Calculated properties

With r²SCAN+rVV10, we obtain for a freestanding Hf₀.₅Zr₀.₅O₂ membrane with (111) faces and 5 cation layers, derived from the monoclinic P21/c polymorph (Hf and Zr ordered on alternate planes, bare slab biaxially strained by +3%) (remark: not checked against measurements) an in-plane stress along the cell's 7.51 Å edge (of the equally strained bulk crystal, positive if tensile) of 10.49 GPa, an in-plane stress perpendicular to the cell's 7.51 Å edge (of the equally strained bulk crystal, positive if tensile) of 7.25 GPa, an in-plane shear stress magnitude along the cell's 7.51 Å edge (of the equally strained bulk crystal) of 1.02 GPa, a surface stress along the cell's 7.51 Å edge (positive if tensile) of 3.30 N/m, a surface stress perpendicular to the cell's 7.51 Å edge (positive if tensile) of 1.79 N/m and a magnitude of the shear surface stress along the cell's 7.51 Å edge of 0.50 N/m.